First-principles data

1. CdGa4As4S in I-4: r2SCAN+rVV10 net moment 0.00 μB per atom
2. Sr2PtGa in Amm2: r²SCAN net moment 0.00 μB per atom
3. Ca2GeO4 in P2_1/c: r²SCAN net moment 0.00 μB per atom
4. lautite (CuAsS): r2SCAN+rVV10 net moment 0.00 μB per atom
5. ilmenite-type MgSnO3: r²SCAN net moment 0.00 μB per atom
6. Ca3IrO6 in P2_1/c: r²SCAN net moment 0.00 μB per atom
7. CuMgVO4 in Cmcm: r2SCAN+U net moment 0.00 μB per atom
8. Y4ThN5 in I4/m: r²SCAN net moment 0.00 μB per atom
9. SrTi2Bi2O in P4/mmm: PBEsol net moment 0.00 μB per atom
10. Ba2CoO4 in Pnma: r²SCAN net moment 0.00 μB per atom
11. Ba3Ir(CN)3 in P6_3/m: r²SCAN net moment 0.00 μB per atom
12. AgCuInGaTe4 in I-4: HSEsol net moment 0.00 μB per atom
13. BaGaGe in P6_3/mmc: rev-vdW-DF2 net moment 0.00 μB per atom
14. LiRhTe2 in P-3m1: r2SCAN+rVV10 net moment 0.00 μB per atom
15. Pr5Os2Ag in I4/mcm: PBEsol (remark: 4f moments left out) net moment 0.00 μB per atom
16. Pb8U3Te5O32 in P-1: HSE06 net moment 0.00 μB per atom
17. In3Si23 in Pm-3n: r²SCAN net moment 0.00 μB per atom
18. CaCu2O4 in I4_1/a: r²SCAN net moment 0.00 μB per atom
19. La4Co3O9 in Pnma: r2SCAN+U net moment 0.00 μB per atom
20. In5Se8 in F-43m: r²SCAN (remark: the magnetic order is undecided) net moment 0.06 μB per atom
21. Bi3B5O12 in Pnma: HSE06+D3 net moment 0.00 μB per atom
22. Sc6SeS5 in C2/m: r²SCAN net moment 0.00 μB per atom
23. Ni3In in P6_3/mmc: r²SCAN (remark: the magnetic order is undecided) net moment 0.00 μB per atom
24. Dy3MgMn4Si4 in P4mm: r²SCAN (remark: 4f moments left out) net moment 0.00 μB per atom
25. SrPtAs in P6_3/mmc: r2SCAN+rVV10 net moment 0.00 μB per atom
26. Ca2SnSiAs4 in I-4: r2SCAN+rVV10 net moment 0.00 μB per atom
27. Mg2Hg in Pnma: r2SCAN+rVV10 net moment 0.00 μB per atom
28. Pd2BiTe in P-6m2: r2SCAN+rVV10 net moment 0.00 μB per atom
29. MgZn2Se3 in Cc: r²SCAN net moment 0.00 μB per atom
30. tetragonal perovskite NaTaO3: r2SCAN+rVV10 net moment 0.00 μB per atom
31. CaGa2Si2O8 in P-1: r2SCAN+rVV10 net moment 0.00 μB per atom
32. TaNi3Pt4 in I4/mmm: r²SCAN (remark: the magnetic order is undecided) net moment 0.00 μB per atom